An In atom (bonded to 6 O at 2.12 to 2.43 Å) in amorphous In-Zn oxide (In:Zn = 5:1) (defect-free, quenched sample 4) was studied in r2SCAN (remark: such values missed their lab check, which had only other elements; a learned potential made the glass), where its ¹¹⁵In quadrupolar coupling constant C_Q equals -242 MHz and its EFG tensor asymmetry equals 0.57.
Within r2SCAN with half a core hole, an O atom (neighbours Zn at 2.00 Å (which has 4 O), In at 2.09 Å (5 O), In at 2.10 Å (5 O), Zn at 2.14 Å (5 O)) in amorphous In-Ga-Zn-O (In:Ga:Zn = 2:1:3) (defect-free, melt-quenched sample 7, broadened by 1 eV, energy scale aligned to the experimental peak of ZnO) (remark: such values missed their lab check; a learned potential made the glass) is found to have an O K-edge absorption threshold (taken at a cross-section of 0.25 Mb) of 531.54 eV, an O K-edge XAS intensity-weighted average energy (IWAE, 528–548 eV) of 538.60 eV, an O K-edge XANES peak energy (peak 1 of 3) of 533.5 eV, an energy position of oxygen K-edge XANES peak 2 of 3 of 537.7 eV and an O K-edge XAS peak energy E_peak (3rd of 3) of 542.0 eV.